First-principles data

low-density amorphous structure of InGaZnO4 at 5.24 grams per cubic centimetre, O atom (bonded to 1 In, 1 Ga and 1 Zn at 1.81 to 2.08 Å), sample 4, generated by quenching, no defect introduced / r2SCAN with semicore states (remark: such values missed their lab check; a learned potential made the glass) / C_Q (e²qQ/h) of ¹⁷O 6.23 MHz